Computed values

When Mo<sub>2</sub>ReSnS<sub>8</sub> (Amm2, #38) is calculated with r2SCAN (remark: doubtful: it includes the strain energy of another functional's geometry), the total energy with respect to the Pmm2 configuration with 57% unlike-atom pairs is -7.347 meV atom⁻¹.